First-principles data

Within TASK, Hg substituting for Al (site 2 of 4) in kyanite (Al2SiO5) (P-1) (1 in 8) is found to have a net spin moment of the cell of 0.997 μB and a largest spin moment on one atom of 0.288 μB.

A neutral Br vacancy defect in NaCaClBr2 (No. 63) (30 atoms per supercell) was studied in PBEsol, where its net spin moment of the cell equals 1 μB and its largest spin moment on one atom equals 0.073 μB.

Mg replacing Na in NaC (No. 71) (1 out of 16) was studied in r²SCAN (remark: doubtful), where its net spin moment of the cell equals 0.106 μB and its largest spin moment on one atom equals 0.002 μB.

Mn replacing Mo (next to 8 Mo) in WMo3 (No. 225) (1 out of 24) was studied in PBEsol (remark: doubtful: the moment doesn't fit the electron count, so bands are partly filled on this k-mesh), where its net spin moment of the cell equals 3.222 μB and its largest spin moment on one atom equals 2.634 μB.

A neutral Ga vacancy (site 5 of 7) in Ga7P3As4 (R3m) (42-atom cell) was studied in r2SCAN+D4 (remark: doubtful: the moment doesn't fit the electron count, so bands are partly filled on this k-mesh), where its net spin moment of the cell equals 1.875 μB and its largest spin moment on one atom equals 0.370 μB.

Sn replacing Ga in a sheet of GaAlSe3 (1 out of 6) was studied in r²SCAN, where its net spin moment of the cell equals 1 μB and its largest spin moment on one atom equals 0.176 μB.

Within rVV10, Ru substituting for S (site 2 of 3) in HfS3 (P21/m) (8.33% Ru) is found to have a net spin moment of the cell of 2 μB and a largest spin moment on one atom of 1.128 μB.

A neutral Ge vacancy defect (site 5 of 5) in Si8Ge5Sn3 (No. 156) (64 atoms per supercell) was studied in r2SCAN+rVV10 (remark: doubtful: the moment doesn't fit the electron count, so bands are partly filled on this k-mesh), where its net spin moment of the cell equals 0.676 μB and its largest spin moment on one atom equals 0.199 μB.

Zn replacing In (next to 1 As and 3 Sb) in InAl2As2Sb (No. 156) (1 out of 8) was studied in N12 (remark: doubtful: the moment doesn't fit the electron count, so bands are partly filled on this k-mesh), where its net spin moment of the cell equals 0.586 μB and its largest spin moment on one atom equals 0.036 μB.

A neutral N vacancy defect (next to 3 Y and 1 Zn) in Y6ZnGeN8 (No. 111) (32 atoms per supercell) was studied in PBEsol (remark: doubtful), where its net spin moment of the cell equals 0.406 μB and its largest spin moment on one atom equals 0.013 μB.

Within PBEsol+D3(BJ), Sb replacing Te (next to 3 Cd and 1 Mg) in Mg3Cd3S4Te2 (No. 156) (1 out of 8) (remark: doubtful: the moment doesn't fit the electron count, so bands are partly filled on this k-mesh) is found to have a net spin moment of the cell of 0.594 μB and a largest spin moment on one atom of 0.249 μB.

Hf substituting for Bi in ScBiSb2Te6 (R3m) (1 in 4) was studied in PBEsol (remark: doubtful: the moment doesn't fit the electron count, so bands are partly filled on this k-mesh), where its net spin moment of the cell equals 0.771 μB and its largest spin moment on one atom equals 0.368 μB.

N replacing O (next to 1 Ge) in U2SiGeO8 (No. 82) (doped with 12.5% nitrogen) was studied in PBE0, where its net spin moment of the cell equals 3 μB and its largest spin moment on one atom equals 1.669 μB.

Mo substituting for Te (site 2 of 5) in Ga7Te10 (R32) (1 in 20) was studied in TASK, where its net spin moment of the cell equals 4 μB and its largest spin moment on one atom equals 3.433 μB.

Within HSE06, Tl substituting for Cd in BaCdS2 (Pnma) (1 in 8) (remark: doubtful) is found to have a net spin moment of the cell of 0.000 μB and a largest spin moment on one atom of 0.000 μB.

Within r2SCAN+rVV10, S replacing O in Ba2FeNbO6 (No. 225) (1 out of 24) (remark: not the ground state) is found to have a net spin moment of the cell of 20 μB and a largest spin moment on one atom of 3.996 μB.

Within r²SCAN, Te replacing Cl in Rb2AgCuBr4Cl2 (No. 139) (1 out of 8) (remark: doubtful) is found to have a net spin moment of the cell of 0.111 μB and a largest spin moment on one atom of 0.023 μB.

As replacing Se (site 1 of 4) in In3Se2S (No. 156) (1 out of 12) was studied in rVV10 (remark: doubtful), where its net spin moment of the cell equals 0.333 μB and its largest spin moment on one atom equals 0.055 μB.

Within PBEsol, S replacing F in SrY2F8 (No. 123) (1 out of 24) is found to have a net spin moment of the cell of 1 μB and a largest spin moment on one atom of 0.745 μB.

Within r²SCAN, a neutral F vacancy defect (next to 1 Al) in H2PbAlO2F3 (No. 2) (36 atoms per supercell) is found to have a net spin moment of the cell of 1 μB and a largest spin moment on one atom of 0.131 μB.

Y replacing Sr (9-fold site) in Ruddlesden–Popper Sr4Ti3O10 (doped with 25% yttrium) was studied in BLYP (remark: doubtful), where its net spin moment of the cell equals 0.307 μB and its largest spin moment on one atom equals 0.135 μB.

As replacing Te (site 1 of 4) in Cd7Se3Te4 (No. 160) (1 out of 12) was studied in r2SCAN+D4 (remark: doubtful), where its net spin moment of the cell equals 0.303 μB and its largest spin moment on one atom equals 0.070 μB.

Within PBEsol, Ga replacing Fe (site 3 of 3) in Ba3TiFe2O9 (No. 164) (1 out of 4) is found to have a net spin moment of the cell of 11 μB and a largest spin moment on one atom of 3.941 μB.

Within r²SCAN, As replacing O (2-fold site) in alpha-V2O5 (No. 59) (1 out of 20) is found to have a net spin moment of the cell of 5 μB and a largest spin moment on one atom of 1.009 μB.

Within mBJ, Rh replacing Si in zinc-blende SiGe (1 out of 16) is found to have a net spin moment of the cell of 1 μB and a largest spin moment on one atom of 0.309 μB.

Within PBEsol, Co substituting for Mg in Mg2Si (Fm-3m) (1 in 16) (remark: doubtful: the moment doesn't fit the electron count, so bands are partly filled on this k-mesh) is found to have a net spin moment of the cell of 0.630 μB and a largest spin moment on one atom of 0.567 μB.

Pb replacing Ga (site 2 of 4) in 4H-GaSe (1 out of 24) was studied in r2SCAN+D3(BJ) (remark: doubtful), where its net spin moment of the cell equals 0.250 μB and its largest spin moment on one atom equals 0.036 μB.

S substituting for N in KCN (Pmmn) (1 in 8) was studied in PBEsol+SOC, where its net spin moment of the cell equals 1 μB, its largest spin moment on one atom equals 0.329 μB and its largest orbital moment on one atom, in size equals 0.021 μB.

Within LDA, a neutral As-on-In antisite defect (site 3 of 6) in In6GaNAs6 (No. 1) (42 atoms per supercell) (remark: doubtful) is found to have a net spin moment of the cell of 0.178 μB and a largest spin moment on one atom of 0.045 μB.

Within r2SCAN+rVV10, Sn replacing Sb in LiTl2SbCl6 (No. 12) (1 out of 4) is found to have a net spin moment of the cell of 1 μB and a largest spin moment on one atom of 0.304 μB.

Within HSE06, W substituting for Ta in TaCo2 (Fd-3m) (1 in 8) (remark: doubtful) is found to have a net spin moment of the cell of 30.87 μB.

Within r2SCAN+rVV10, N replacing O (3-fold site) in orthorhombic CuGeO3 (No. 51) (1 out of 18) (remark: not the ground state) is found to have a net spin moment of the cell of 7 μB and a largest spin moment on one atom of 0.763 μB.